First-principles data

BiGaSb2Te6 (Cm, monoclinic), sheet, 2-layer slab
functional: r²SCAN+D3(BJ)-ATM
energy of cleavage: 0.3 J/m^2

Ba3Sc2NbO9 (barium scandium niobium oxide) (P-3m1, trigonal), neutral H interstitial, pure-element reservoirs, 30-atom supercell
functional: BEEF-vdW
remark: doubtful: it includes the strain energy of another functional's geometry
formation energy E_f: -1.1 eV

GeNi4Si (Pmn2_1, orthorhombic), (100) slab, slab thickness = 5.6 Å
functional: DFT (LDA)
workfunction: 5.0 eV

MgPt2Al (P4/mmm), (110) surface, 4.1 Å film
functional: DFT-r2SCAN
workfunction: 4.4 eV

AsB5P2Sb2 (C2, monoclinic)
functional: HISS
calculated band-gap energy: 2.0 eV

Hf-Rh-Au compound Hf2RhAu3 (P4mm, tetragonal), (110) slab, slab thickness = 4.9 Å
functional: TM
remark: doubtful: it includes the strain energy of another functional's geometry
surface energy γ: 1.8 J/m^2

SrMoF6 (strontium molybdenum fluoride) (P312, trigonal), neutral F interstitial, cell size N_atoms = 24
functional: DFT-r2SCAN
largest single-site spin moment (m_max): 1.149 Bohr magnetons

AsIn6NP4 (P3m1, trigonal), Ge-for-In substitution (site 2 of 6), 1 out of 18
functional: DFT-r2SCAN
cell length a: 4.089 Å
cell parameter along the c axis: 20.11 Å
average distance from the dopant site to its 4 nearest neighbors: 2.371 Å
relative change in volume per atom: -0.630 %

Ca-La-Ag compound CaLa2Ag6 (P6/mmm, hexagonal)
functional: DFT-HSE06
calculated band-gap energy: 0.0 eV

Ta-Nb-Al compound TaNb3Al12 (P2/m, monoclinic), neutral Ta antisite on the Al site (site 3 of 6), pure-element reservoirs, 32-atom supercell
functional: DFT-r2SCAN
formation energy E_f: 1.9 eV

Po2SeTl6 (C2/m, monoclinic), (100) slab, slab thickness = 8.9 Å
functional: DFT-PBEsol
surface energy γ: 0.2 J/m^2

Sn2Ni4SeS5 (Cm)
functional: DFT (LDA)
remark: doubtful: it includes the strain energy of another functional's geometry
excess enthalpy over a mechanical mixture of P-3m1 SnNi2Se3 and P-3m1 SnNi2S3: -0.164 meV atom⁻¹

Ba3Ti2PbO9 (barium titanium lead oxide) (Amm2, orthorhombic), neutral O interstitial, pure-element reservoirs, 30-atom supercell
functional: DFT-HSE06
remark: doubtful: it includes the strain energy of another functional's geometry
formation energy E_f: 3.2 eV

2H-AgAlO2, Ru-for-Ag substitution, 1 out of 8
functional: r²SCAN0
net μ_spin per cell: 3 Bohr magnetons
largest single-site spin moment (m_max): 2.319 Bohr magnetons

Ba3MnSn2O9 (barium manganese tin oxide) (P-3m1, trigonal), Bi-for-Sn substitution, 1 out of 4
functional: DFT-HSE06
remark: doubtful: it includes the strain energy of another functional's geometry
substitution energy E_sub: 2.7 eV

rhombohedral Bi2Te3 (R-3m), Se substituting for Bi, 25% Se
functional: r²SCAN+rVV10
cell parameter along the c axis: 29.71 Å
average distance from the dopant site to its 6 nearest neighbors: 3.149 Å
relative change in volume per atom: -3.710 %